Calculated properties

Compound  Case  Functional  Remark  Length of the shortest zirconium–oxygen bond [Å]  Longest Zr-O bond distance [Å]  d_Zr-H [Å]  Distance from surface Zr to the bonded C atom of the adsorbate [Å]
hydroxylated monoclinic ZrO2(-111), with 4.5 bridging OH per nm²  surface Zr atom (bonded to 6 O and H, and to C of the adsorbate; 1.3 Å below the adsorbate-free surface's top heavy atom) beside intact adsorbed ZnEt2, coverage 0.75 per nm²  r2SCAN+rVV10  a bond of the surface opens  2.05  2.23  2.33  2.70